Simulation summary

compound	system	functional	remark	quadrupole coupling C_Q of ²H [MHz]	field-gradient asymmetry η
InGaZnO4 in a low-density amorphous state at 5.53 g/cm³	H atom (of a hydroxyl; nearest O at 0.981 and 2.11 Å; its O has In at 2.19 Å (which has 6 O), In at 2.20 Å (6 O), Zn at 2.27 Å (4 O)) at interstitial H (charge +1; as a hydroxyl; nearest metals In at 2.6 Å, In at 2.6 Å, Zn at 2.8 Å, Ga at 3.0 Å and Ga at 3.0 Å)	HSE06 on r²SCAN geometries	such values missed their lab check, which had only other elements; a learned potential made the glass	0.252	0.05
non-crystalline In-Ga oxide of metal composition In:Ga = 3:1	H atom (of a hydroxyl; nearest O at 0.969 and 2.38 Å; its O has Ga at 1.92 Å (which has 4 O), Ga at 2.22 Å (5 O), In at 2.47 Å (4 O)) at interstitial H (charge -1; as a hydroxyl; nearest metals Ga at 2.4 Å, Ga at 2.5 Å, In at 2.7 Å, Ga at 2.8 Å and In at 3.0 Å)	DFT (r2SCAN)	such values missed their lab check, which had only other elements; a learned potential made the glass; it may ionize in a larger cell; metals trap two of the electrons, and in HSE06 such forms are almost never as stable as charge +1; includes a lasting rearrangement of the glass	0.295	0.01
amorphous In-Ga-Zn oxide (In:Ga:Zn = 1:3:6)	H atom (neighbours Zn at 1.57 Å (which has 3 O), Zn at 1.72 Å (3 O); nearest O at 2.89 and 2.90 Å) at an O vacancy holding two H (charge 0; as two H on metals; the missing O was bonded to 1 Ga and 3 Zn; nearest metals Zn at 2.0 Å, Zn at 2.1 Å, Ga at 2.6 Å, Zn at 2.8 Å and Zn at 3.3 Å)	LAK on r²SCAN geometries	such values missed their lab check, which had only other elements; a learned potential made the glass	0.070	0.51
a-In–Ga–Zn–O with cation ratio In:Ga:Zn = 4:2:3	H atom (neighbours Zn at 1.65 Å (which has 3 O), Ga at 1.85 Å (3 O); nearest O at 2.50 and 2.54 Å) at an O vacancy holding one H (charge -1; as H on metal; the missing O was bonded to 1 In, 1 Ga and 1 Zn; nearest metals Ga at 1.4 Å, In at 1.8 Å, Zn at 2.2 Å, In at 3.2 Å and Zn at 3.3 Å)	LAK on r²SCAN geometries	such values missed their lab check, which had only other elements; a learned potential made the glass; it may ionize in a larger cell; metals trap two of the electrons, and in HSE06 such forms are almost never as stable as charge +1	0.054	0.57